DFT results

Compound, Space group, System, Theory, Density of states within about 0.4 eV of the Fermi level [states/eV per atom]
La6LuSc, Pmm2, 1 + 1 superlattice, DFT (PBEsol), 1.626
AsMo2OP, P2/m, superlattice with 1/1 periodicity, DFT-LDA, 0.629
technetium, Fm-3m, -, DFT (PBEsol), 1.106
AgPt, P3m1, 4 + 4 superlattice, DFT (PBE), 0.834